Calculated properties

We ran DD-PBE0 on HSE06 geometries on a lanthanum–tantalum defect pair (La_Hf–Ta_Hf) in monoclinic hafnium dioxide (No. 14) (charge +1, spin 1/2, about C1 symmetry, nucleus: Ta with 7 O at 1.89 to 2.23 Å, part of the defect, 3.91 Å from the atom with the most spin) (remark: transition-metal guests' couplings missed their lab check; the isotropic part lacks core polarization) and found that its anisotropic hf constant b(¹⁸¹Ta) (defined by A∥ = a + 2b) is 0.09 MHz.

When Ta on Zr's site next to Y on Zr's site in monoclinic ZrO2 (P21/c) (charge -1, spin 1/2, about C1 symmetry, nucleus: Ta with 7 O at 2.01 to 2.24 Å, part of the defect and with the most spin) is calculated with PBEsol on HSE06 geometries (remark: transition-metal guests' couplings missed their lab check; the orbital term is left out, and may be large; the isotropic part lacks core polarization), the anisotropic hf constant b(¹⁸¹Ta) (defined by A∥ = a + 2b) is -51.1 MHz.

We ran hybrid DFT (HSE06) on a lanthanum–tantalum defect pair (La_Hf–Ta_Hf) in hafnium zirconate (No. 7) (polar orthorhombic phase, Hf and Zr in alternate (001) planes, charge +1, spin 1/2, about C1 symmetry, nucleus: Ta with 7 O at 1.87 to 2.27 Å, part of the defect, 3.75 Å from the atom with the most spin) (remark: transition-metal guests' couplings missed their lab check; a lower, rearranged state exists; the isotropic part lacks core polarization; in a test radical the isotropic part was over 25% off the all-electron value) and found that its anisotropic hf constant b(¹⁸¹Ta) (defined by A∥ = a + 2b) is -0.12 MHz.

When a tantalum-for-silicon substitution (Ta_Si) in zinc-blende SiGe (an ordered alloy, charge -1, spin 1, about Td symmetry, nucleus: Ta with 4 Ge at 2.52 Å, part of the defect and with the most spin) is calculated with r2SCAN on HSE06 geometries (remark: transition-metal guests' couplings missed their lab check; the orbital term is left out, and may be large; the isotropic part lacks core polarization; in a test radical the isotropic part was over 25% off the all-electron value), the anisotropic hf constant b(¹⁸¹Ta) (defined by A∥ = a + 2b) is 0.00 MHz.

We ran PBEsol on HSE06 geometries on a tantalum interstitial defect (Ta_i) in 4H-carborundum (4H polytype, charge +2, spin 1/2, about Cs symmetry, nucleus: Ta with 6 C at 2.03 to 2.50 Å and 5 Si at 2.26 to 2.51 Å, part of the defect and with the most spin) (remark: transition-metal guests' couplings missed their lab check; the orbital term is left out, and may be large; the isotropic part lacks core polarization) and found that its anisotropic hf constant b(¹⁸¹Ta) (defined by A∥ = a + 2b) is -32.9 MHz.

We ran hybrid DFT (HSE06) on Ta on Ti's site in rutile TiO2 (P42/mnm) (charge 0, spin 1/2, about C2v symmetry, nucleus: Ta with 6 O at 1.96 to 1.99 Å, part of the defect, 8.86 Å from the atom with the most spin) (remark: transition-metal guests' couplings missed their lab check; the defect's images may have set the spin's place; the isotropic part lacks core polarization; in a test radical the isotropic part was over 25% off the all-electron value) and found that its anisotropic hf constant b(¹⁸¹Ta) (defined by A∥ = a + 2b) is 0.02 MHz.